Computed values

Q: What does PBEsol ΔSCF on r2SCAN+rVV10 geometries give for a surface Hf atom (bonded to 6 O, and to N of the adsorbate; 3.2 Å below the adsorbate-free surface's top heavy atom) beside intact adsorbed imidazole on amorphous HfO₂ surface at a coverage of 6.7 OH per nm² (at a coverage of 0.84/nm²) (remark: its lab check passed, but had no case like this; one small patch, and a learned potential made the glass; less sure for a transition metal in a compound)?
A: The Hf 4f7/2 BE shift from the substrate signal is 0.23 eV.